Simulation summary

formula	system	functional	remark	infrared intensity (per cell, field normal to the surface) [km/mol]
p(2×2) asymmetric-dimer phase of bare Si(100)	band of the symmetric C-H stretch of CH3 bonded to N (the higher in wavenumber of 2 such; one mode per cell) at the reacting site after the step Hf(NEtMe)4 → Hf(NEtMe)3* + NEtMe*, cell area 1.2 nm²	DFT (PBEsol)	not checked against measurements; the product may have lower forms	0.0
α-cristobalite SiO2(101) with 4.9 single silanols per nm²	band of the O-H stretch of OH bonded to Si (the higher in wavenumber of 2 such; 2 modes per cell) at the reacting site after the step Hf-O-H* + HfCl4 → Hf-O-HfCl3* + HCl (earlier: HfCl4 binds at O-H and loses Cl as HCl, then H2O replaces the grafted group's Cl with OH, releasing HCl (three times)), 1.6 nm² cell	rev-vdW-DF2	not checked against measurements; the product may have lower forms	14
otherwise H-covered Ge(110)	band of the Ge-H stretch of GeH bonded to three Ge (2 modes per cell) at the reacting site before the step SiH3* → SiH* + H2(g) (at two bonded surface atoms (Ge-SiH3 and Ge-H)), 1.4 nm² cell	rev-vdW-DF2	not checked against measurements	26
bare β-Si3N4(0001)	band of the Si-N stretch of N bonded to Hf and two Si (mixed with the Hf-N stretch of N bonded to Hf and two Si; skeletal bend at Si bonded to four N; one mode per cell) at the reacting site after the step Hf(NEtMe)4 → Hf(NEtMe)3* + NEtMe*, 1.5 nm² cell	rev-vdW-DF2	not checked against measurements; the product may have lower forms; less sure, as it couples to atoms that were held	56
hydroxylated m-HfO2(-111) surface (OH coverage: 2.3 nm⁻² terminal, 2.3 nm⁻² bridging)	band of the skeletal bend at Hf bonded to seven O (mixed with the skeletal bend at Mo bonded to Cl and four O; 3 modes per cell) at the reacting site after the step O-H* + MoO2Cl2 → O-MoO2Cl* + HCl, cell area 1.3 nm²	DFT (PBEsol)	not checked against measurements; the product may have lower forms; less sure, as it couples to atoms that were held	29
surface-hydroxylated α-Al2O3(0001) with bridge-bonded OH at an areal density of 15.3 nm⁻²	band of the C-C stretch of CH bonded to two C and Hf (mixed with the bend of CH bonded to two C and Hf; the 2nd highest in wavenumber of 4 such; 2 modes per cell) at the reacting site after the step O-H* + Hf(MeCp)2Me(OMe) → O-Hf(MeCp)2(OMe)* + CH4, cell area 1.4 nm²	DFT (PBEsol)	not checked against measurements; the product may have lower forms	0.5